Computed values

At the optB88-vdW//rev-vdW-DF2 level, *CH3C(C)CH → *CH3C(C)C + *H over Ru(0001) (remark: the same calculation in rev-vdW-DF2 missed its lab check) shows an activation barrier from the adsorbed reactant of 0.71 eV.

At the optB88-vdW//rev-vdW-DF2 level, *BHN(CH3)2 → *BN(CH3)2 + *H over Mo(321) (remark: the same calculation in rev-vdW-DF2 missed its lab check) shows an activation barrier from the adsorbed reactant of 0.19 eV.